Computed values

With HSE06, we obtain for Ga3As2Sb [Immm] a volume per atom of 21 Å^3/atom.